WSi2 (tungsten disilicide) (#139), P at a vacancy trap on the Si sublattice, 5 W and 9 Si around the phosphorus atom by RPBE on rescaled r2SCAN geometries (remark: not checked against measurements) -> Eb of interstitial P to the vacancy (no ZPE, Eb > 0 for attraction) 7.52 eV, P–vacancy binding energy (relative to interstitial P, positive for attraction, with r2SCAN ZPE correction) 7.54 eV